InAlSn4P2 in No. 187
functional: PBEsol
volume per atom: 23 Å³ per atom

Fe3CoPdCu in No. 38
functional: PET-OMat-S (machine-learned potential)
lowest zone-centre optic mode frequency (negative when imaginary): 132.9 cm^-1

cinnabar-type HgSe in P3221
functional: PBE
computed minimum vertical band gap: 0.702 eV
expt.: HgSe (F-43m): band gap = 0.0 eV (zero-gap material)

zinc-blende SiC, +3% equibiaxial strain in (111), other strain components zero
functional: PBE
mean distance to the closest neighbouring atom: 1.907 Å
minimum first-shell distance around C: 1.907 Å
longest C–neighbour distance in the first coordination sphere: 1.943 Å

VMoN2 in No. 123, P = 6 GPa
functional: PBE
volume per atom: 9 Å³ per atom

ordered Zr0.75Ti0.25Se2 in No. 215
functional: LDA
volume per atom: 22 Å³ per atom

MgCd3Zn3O7 in Cm, -1.6% uniaxial strain along [001]
functional: MACE-MPA-0 (machine-learned potential)
strain energy per atom: 1.416 meV atom⁻¹
axial stress under uniaxial loading (tensile positive): -1.985 GPa

Sc4InBN6 in No. 8
functional: PBEsol
directional harmonic mean hole mass ⟨1/mh*⟩⁻¹: 0.639 m_e